Computed values

| Crystal | Symmetry | Case | Method | Refractive index at 589 nm (for photon energies below the direct gap) | Optical birefringence at λ = 589 nm (provided ħω is below the direct bandgap) |
|---|---|---|---|---|---|
| CaMgBiI | P-3m1 | gap: HSE06, wavelength: 589, thickness: 500 | r2SCAN+rVV10 with independent particles and HSE06's gap, at 589 nm | 3.11 | 0.211 |
| MgZn2O3 | Cmc21 | gap: HSE06, wavelength: 589, thickness: 500 | r2SCAN with independent particles and HSE06's gap, at 589 nm | 1.86 | 0.014 |
| LiSrCaMg2AlN4 | P2/m | gap: HSE06, wavelength: 589, thickness: 500 | r2SCAN with independent particles and HSE06's gap, at 589 nm | 2.26 | 0.081 |
| Ba2ZrNbO6 | P-6m2 | gap: HSE06, wavelength: 589, thickness: 500 | r2SCAN with independent particles and HSE06's gap, at 589 nm | 2.50 | 0.214 |
| CoZr4(AsO4)6 | R-3 | gap: HSE06, wavelength: 589, thickness: 500 | r2SCAN+U with independent particles and HSE06's gap, at 589 nm | 1.75 | 0.003 |
| Mg7HfSn7GeF48 | R3 | gap: HSE06, wavelength: 589, thickness: 500 | r2SCAN with independent particles and HSE06's gap, at 589 nm | 1.46 | 0.002 |
| Ba2LuSi2O2S4F3 | P4/mmm | gap: HSE06, wavelength: 589, thickness: 500 | r2SCAN with independent particles and HSE06's gap, at 589 nm | 1.86 | 0.019 |
| Sr9Lu3ScGa2O18 | P-3c1 | gap: HSE06, wavelength: 589, thickness: 500 | r2SCAN with independent particles and HSE06's gap, at 589 nm | 1.94 | 0.074 |
| Ca9CdO10 | Cmmm | gap: HSE06, wavelength: 589, thickness: 500 | r2SCAN with independent particles and HSE06's gap, at 589 nm | 1.90 | 0.003 |
| Sr6Ce2O9 | Cmcm | gap: HSE06, wavelength: 589, thickness: 500 | r2SCAN with independent particles and HSE06's gap, at 589 nm | 1.90 | 0.018 |
| LiPa3O8 | Pm-3m | gap: HSE06, wavelength: 589, thickness: 500 | r2SCAN with independent particles and HSE06's gap, at 589 nm | 2.28 | 0.000 |
| RbSbS3 | P21 | gap: HSE06, wavelength: 589, thickness: 500 | r2SCAN+rVV10 with independent particles and HSE06's gap, at 589 nm | 2.56 | 0.319 |
| LiBeVO4 | I-4 | gap: HSE06, wavelength: 589, thickness: 500 | r2SCAN+U with independent particles and HSE06's gap, at 589 nm | 1.95 | 0.050 |